First-principles data

| Compound | Symmetry | Functional | Result |
|---|---|---|---|
| Zn<sub>4</sub>Mn<sub>5</sub>Te<sub>3</sub>O<sub>18</sub> | C2/c, #15 | r2SCAN+U | average Bader volume of Zn 10.3 Å³; average Bader volume of Mn 10.4 Å³; average Bader volume of Te 8.5 Å³; average Bader volume of O 13.1 Å³ |
| Ti2V11 | R-3m | r2SCAN | average Bader volume of Ti 12.8 Å³; average Bader volume of V 14.5 Å³ |
| InGaS<sub>2</sub> | I4/mcm, #140 | r2SCAN | average Bader volume of In 24.5 Å³; average Bader volume of Ga 12.1 Å³; average Bader volume of S 27.7 Å³ |
| Pd2CuGa8 | C2/m | r2SCAN | average Bader volume of Pd 19.6 Å³; average Bader volume of Cu 13.0 Å³; average Bader volume of Ga 16.8 Å³ |
| YSc<sub>5</sub>Pt<sub>6</sub> | Cmmm, #65 | r2SCAN | average Bader volume of Y 13.7 Å³; average Bader volume of Sc 10.2 Å³; average Bader volume of Pt 25.8 Å³ |
| Ti<sub>7</sub>VN<sub>8</sub> | Fm-3m, #225 | r2SCAN | average Bader volume of Ti 7.6 Å³; average Bader volume of V 8.2 Å³; average Bader volume of N 11.2 Å³ |
| V5W4Rh | P4/mmm | r2SCAN | average Bader volume of V 10.0 Å³; average Bader volume of W 18.5 Å³; average Bader volume of Rh 18.5 Å³ |
| SnNb<sub>3</sub>(PO<sub>4</sub>)<sub>6</sub> | R3, #146 | r2SCAN | average Bader volume of Sn 9.3 Å³; average Bader volume of Nb 9.3 Å³; average Bader volume of P 2.8 Å³; average Bader volume of O 16.5 Å³ |
| MgMn<sub>2</sub>O<sub>4</sub> | Cc, #9 | r2SCAN+U | average Bader volume of Mg 4.9 Å³; average Bader volume of Mn 8.6 Å³; average Bader volume of O 13.3 Å³ |
| Pd<sub>8</sub>SnBi<sub>2</sub> | Immm, #71 | r2SCAN | average Bader volume of Pd 17.1 Å³; average Bader volume of Sn 15.6 Å³; average Bader volume of Bi 21.4 Å³ |
| ZnRu(NH<sub>3</sub>)<sub>4</sub>(NO)(OH)Cl<sub>4</sub> | Cmc2<sub>1</sub>, #36 | r2SCAN+rVV10 | average Bader volume of Zn 12.1 Å³; average Bader volume of Ru 11.7 Å³; average Bader volume of O 16.0 Å³; average Bader volume of N 13.3 Å³; average Bader volume of H 3.1 Å³; average Bader volume of Cl 31.9 Å³ |
| K<sub>2</sub>CaMg<sub>5</sub>Si<sub>8</sub>O<sub>22</sub>(OH)<sub>2</sub> | C2, #5 | r2SCAN | average Bader volume of K 17.8 Å³; average Bader volume of Ca 12.2 Å³; average Bader volume of Mg 4.6 Å³; average Bader volume of H 3.0 Å³; average Bader volume of Si 2.8 Å³; average Bader volume of O 15.4 Å³ |